HSE06 hybrid DFT run on rhombohedral ordered Sn0.5Si0.5Pb (space group R3m) finished: average volume per atom = 33.9 Å³/atom
r2SCAN meta-GGA run on rhombohedral Ga6Si5 (space group R-3c) finished: ρ_calc = 4.467 g cm⁻³, avg. NN distance r_NN = 2.442 Å, length of lattice vector a = 11.27 Å, c lattice constant = 11.33 Å, average distance from the Ga site to its 5 nearest neighbors = 2.556 Å
DFT (PBEsol) run on rhombohedral Ta2V3W (space group R-3m) finished: electron-phonon resistivity at 300 K = 15.7 μΩ-cm
MACE-MPA-0 (machine-learned potential) run on tetragonal In3AuSb4 (space group I-42m) finished: formation enthalpy = -0.06 eV atom⁻¹